DFT results

crystal  space group  system  functional  ionization potential [eV]
MgTiN2  R-3m  (10-14) surface, ending in MgTiN2 over MgTiN2, from the bulk band edges  DFT-HSE06  4.56
(101)-oriented orthorhombic LiSrSb surface  Pnma  terminated by Sb over 2 Sr, from the bulk band edges  r²SCAN+rVV10  3.15
monoclinic hafnium(IV) selenite (Hf(SeO3)2)  P21/c  (011) facet, terminated by O over Se and O, from the bulk band edges  DFT-HSE06  8.94
(10-10)-oriented hexagonal Rb3Nb2Br9 surface  P63/mmc  terminated by Br over a half-occupied layer of Rb and 4 Br, from the bulk band edges  r²SCAN+rVV10  4.53
(10-14)-oriented rhombohedral LiScS2 surface  R-3m  terminated by LiScS2 over LiScS2, from the bulk band edges  DFT-r2SCAN  5.67
(001)-oriented monoclinic ordered AgAlTe1.5S0.5 surface  C2  terminated by Te over Al, from the bulk band edges  r²SCAN+rVV10  5.61
(001)-oriented monoclinic ordered GeSe0.25S0.75 surface  Pm  terminated by S over Ge, Ge, S and S, from the bulk band edges  DFT-HSE06  5.21
two-layer pseudowollastonite (monocalcium silicate)  C2/c  (110) facet, terminated by a half-occupied layer of CaO2 over O, CaSiO, O, O, CaSi and 2 O, from the bulk band edges  DFT-HSE06  7.33
(001)-oriented tetragonal Rb3Mn2Cl7 surface  I4/mmm  terminated by Cl over Rb, from the bulk band edges  DFT-HSE06  6.28
La5Gd3O12  P1  (01-1) surface, ending in O over La2GdO3, from the bulk band edges  DFT-HSE06  5.36
tetragonal barium titanium germanate (Ba2TiGe2O8)  P4bm  (110) facet, terminated by Ba over 2 O, from the bulk band edges  DFT-HSE06  6.37
(21-31)-oriented phenacite-type zinc orthogermanate surface  -  terminated by Zn over Zn and O, from the bulk band edges  DFT-HSE06  8.31